DFT results

diffusion of the Si vacancy along the Σ3 (112)[1-10] symmetric tilt grain boundary in fluorite CoSi2 | RPBE (remark: not checked against measurements) | segregation energy from the same defect in bulk CoSi2 (negative if bound): -0.64 eV